Calculated properties

We ran HISS on the Hf-H pair (Hf_Si–Hᵢ) in quartz (silica) [P3₂21] (total magnetic moment 0 μB for q = +1 and 1 μB for q = 0) (remark: one charge is never the lowest (negative U); from an extrapolated curve; such barriers missed their lab check, and real ones can be far lower) and found that its classical capture barrier from the configuration-coordinate curves (electron capture at charge +1) is 0.16 eV. When the first transition state in the aqueous cleavage of the Si-H bond of Si(SiH3)3-H (a cluster model of silicon) by water (helped by F⁻) (3 further explicit waters, etchant at 1 mol/L, associative path; at this point: Si-O forms and 2 H transfers) is calculated with B3LYP-D4/C-PCM, the Si-H distance (bond to the leaving group) is 1.489 Å, the magnitude of the imaginary frequency is 885 cm-1, the Si-O distance (forming bond) is 2.094 Å and the angle between the forming bond and the bond to the leaving group is 85 degrees.